{"compound": "Al7Mo", "space_group": "Pm-3", "method": "DFT (PBEsol)", "D(E) averaged from about 0.2 eV below to about 0.2 eV above E_F [states/eV per atom]": 0.261}
{"compound": "rock-salt InSe", "space_group": "Fm-3m", "method": "DFT (PBE)", "D(E) averaged from about 0.2 eV below to about 0.2 eV above E_F [states/eV per atom]": 0.519, "average Fermi velocity [10⁵ m/s]": 8.148, "ΔE (vs. I4/mcm phase) [meV/atom]": 7.17}
{"compound": "Pt2In3", "space_group": "No. 164", "method": "TPSS", "D(E) averaged from about 0.2 eV below to about 0.2 eV above E_F [states/eV per atom]": 0.235}
{"compound": "NbWCN", "space_group": "No. 156", "system": "biaxially strained by +2.25% in the (0001) plane", "method": "DFT (PBEsol)", "D(E) averaged from about 0.2 eV below to about 0.2 eV above E_F [states/eV per atom]": 0.171, "average Fermi velocity [10⁵ m/s]": 3.074, "E(ε) − E(0) [meV/atom]": 26.60, "mean in-plane normal stress in the tension-positive convention [GPa]": 16.84}
{"compound": "Fe7Ru", "space_group": "P-6m2", "system": "at 4 GPa", "method": "DFT-LDA", "D(E) averaged from about 0.2 eV below to about 0.2 eV above E_F [states/eV per atom]": 1.096}
{"compound": "ZrTiTe4", "space_group": "No. 164", "method": "PBE+D3(BJ)", "D(E) averaged from about 0.2 eV below to about 0.2 eV above E_F [states/eV per atom]": 0.405}
{"compound": "Hf5Co4Ni", "space_group": "No. 123", "system": "biaxially strained by +2% in the (001) plane", "method": "DFT (PBE)", "D(E) averaged from about 0.2 eV below to about 0.2 eV above E_F [states/eV per atom]": 0.811, "near-E_F spin polarization [%]": -1.53, "largest on-site spin moment [μB]": 1.085}
{"compound": "zirconium dihydride (ZrH2)", "space_group": "No. 139", "system": "with the lattice vectors of TiH2", "method": "DFT-LDA", "D(E) averaged from about 0.2 eV below to about 0.2 eV above E_F [states/eV per atom]": 0.237}
{"compound": "InGaSbN3", "space_group": "No. 107", "method": "DFT (PBE)", "D(E) averaged from about 0.2 eV below to about 0.2 eV above E_F [states/eV per atom]": 0.233}
{"compound": "Bi2RuAlO6", "space_group": "No. 123", "system": "with the lattice vectors of Bi2RuFeO6", "method": "DFT (PBEsol)", "D(E) averaged from about 0.2 eV below to about 0.2 eV above E_F [states/eV per atom]": 0.403}
{"compound": "VW2Si6", "space_group": "No. 12", "method": "TPSS", "D(E) averaged from about 0.2 eV below to about 0.2 eV above E_F [states/eV per atom]": 0.306}
{"compound": "La2Au2SnAs", "space_group": "No. 187", "system": "biaxially strained by -2% in the (0001) plane", "method": "DFT (PBE)", "D(E) averaged from about 0.2 eV below to about 0.2 eV above E_F [states/eV per atom]": 0.952, "E(ε) − E(0) [meV/atom]": 7.786, "mean in-plane normal stress in the tension-positive convention [GPa]": -2.374}